First-principles data

Q: What does RPBE//rev-vdW-DF2 give for the reaction Ni(CH2CHCH2)Cp(g) + (CH3)2NNH2(g) → Ni(s) + 8/3 CH3CHCH2(g) + 2 HCN(g) (remark: this method missed its lab check, putting depositions too far uphill)?
A: The electronic energy of reaction is -0.04 eV, the Gibbs free energy of reaction at 200 °C and 1 bar partial pressure of each gas is -2.57 eV, the Gibbs free energy of reaction at 300 °C and 1 bar partial pressure of each gas is -3.05 eV and the Gibbs free energy of reaction at 400 °C and 1 bar partial pressure of each gas is -3.52 eV.